Simulation summary

baddeleyite (zirconia), Ge substituting for Zr neighboring Nb substituting for Zr (GeZr–NbZr), charge 0, spin 1/2, about C1 symmetry, nucleus: Zr with 7 O at 2.05 to 2.28 Å, 3.65 Å from the atom with the most spin by HSE06 hybrid DFT (remark: not checked against measurements; this charge is never the stable one) -> C_Q(⁹¹Zr) -20.1 MHz, asymmetry parameter of the electric-field-gradient (EFG) tensor 0.82
α-cristobalite SiO2(101) with 4.9 single silanols per nm², W atom (in Cl2H2O2W; bonded to 2 O and 2 Cl, and to 2 O of the surface) of the adsorbed product of the step O-WCl3(OH)* + H2O → O-WCl2(OH)2* + HCl (earlier: WCl5 binds at O-H and loses Cl as HCl, then H2O replaces the grafted group's Cl with OH, releasing HCl), coverage 0.61 per nm² by r2SCAN+rVV10 (remark: the product may have lower forms) -> z − z(top heavy atom of the adsorbate-free surface) 1.2 angstrom
gas-phase dissociative electron attachment e⁻ + NbCl4(NHtBu) → NbCl3(NHtBu)⁻ + Cl by B2GP-PLYP-D3(BJ)//ωB97X-D3(BJ) (remark: not checked against measurements) -> 0 K thermochemical limit for the reaction 1.47 eV
quartz-type germanium dioxide, Al substituting for Ge (AlGe), overall spin moment 2 μB when the defect charge is +1, 1 μB when it is 0, metastable arrangement when it is 0 by r2SCAN meta-GGA (remark: one charge would lose its carrier to a band; such values missed their lab check) -> 1D effective phonon energy ħΩ, charge +1, +1/0 CCD 18 meV, ΔE_rel at q = 0, initial geometry q = +1 0.45 eV, Huang–Rhys factor S for relaxation in charge state 0 from the geometry of charge state +1 9.9, 1D effective phonon energy ħΩ, charge 0, +1/0 CCD 24 meV, emission bandwidth at 0 K for electron capture by a center of charge +1 0.41 eV
gaseous CH2ClCH2Cl, name: 1,2-dichloroethane by binary-encounter-Bethe (BEB) theory on G0W0 levels//ωB97X-D3(BJ) (remark: not checked against measurements) -> ⟨σ_ion v⟩ for Maxwellian electrons at kT_e = 2 eV 2e-16 m³/s, ⟨σ_ion v⟩ for Maxwellian electrons at kT_e = 3 eV 2e-15 m³/s, ⟨σ_ion v⟩ for Maxwellian electrons at kT_e = 5 eV 1.5e-14 m³/s, ⟨σ_ion v⟩ for Maxwellian electrons at kT_e = 10 eV 8.2e-14 m³/s
Ta-segregated Mo(110)/Ti(0001) coincidence interface, areal solute density 1/1.05 nm⁻², commensurate 15:14 surface cells, θ = 0.4°, ε(Ti) = 1.4%, -0.6% by DFT (PBEsol) (remark: the same calculation in r2SCAN missed its lab check; an idealized interface, with no sites tried inside the Ti; the partner has distorted) -> solute-induced change in the work of separation per solute atom in the Rice-Wang model, solute on the Mo side after fracture (negative = embrittling) -0.12 eV
HZO (HfZrO4) (Pc, #7), C substituting for O neighboring Ga substituting for Hf (CO–GaHf), polar orthorhombic phase, Hf and Zr in alternate (001) planes, charge +3, on the O site with 2 Zr at 2.04 to 2.16 Å and 1 Hf at 2.13 Å, atom: C with 3 O at 1.41 to 1.44 Å, 1 Ga at 1.94 Å, 1 Hf at 2.82 Å and 1 Zr at 2.84 Å, part of the defect by PBEsol ΔSCF on r2SCAN geometries (remark: such values missed their lab check) -> C 1s core-level binding energy shift relative to substitutional C on the O site in charge state -2 8.26 eV
gas-phase protolysis Pt(CH3)3Cp + HI → Pt(CH3)3I + CpH by r2SCAN-D4//ωB97X-D3(BJ) (remark: the same calculation in ωB97M-V missed its lab check on activation energies) -> enthalpy of activation at 298 K (singlet pathway, from separated reactants) 44.2 kJ/mol